crystal  space group  case  functional  remark  result
L12 Pt3Cu  -  -  PET-OMat-S (machine-learned potential)  -  maximum zone-centre phonon frequency ω_max of the modelled cell 214.8 cm⁻¹
Ni4Zn3Al  I4/mmm  under an applied pressure of 2.5 GPa  SevenNet-0 (machine-learned potential)  -  minimum optical phonon frequency ω_min at the Γ point (imaginary modes negative) 116.3 cm⁻¹
K3RbAu2P2  Pm  -  r2SCAN meta-GGA  -  average electron effective mass 0.33 m₀
Rb2VCl3F  Immm  -  r²SCAN+D3(BJ)  not the ground state; doubtful  average electron effective mass 0.99 m₀
CdZn3SeTeS2  Amm2  -  DFT (PBEsol)  -  aggregate compressional wave velocity VP 4.313 km s⁻¹; polycrystalline transverse sound velocity 2.203 km s⁻¹; Debye temperature (elastic) 256.9 K
Si2TiS3Se3  P3m1  -  HSE06+D3(BJ)  -  average DOS within approximately ±0.2 eV of the Fermi level 0.043 states/eV per atom
Ti3Ru  Immm  +2% biaxial strain in the (001) plane  PET-MAD-S 1.6 (machine-learned potential)  -  V/N 16.3 Å^3/atom
ScInS2  R-3m  -  optB88-vdW  -  formation energy from the elements -1.61 eV per atom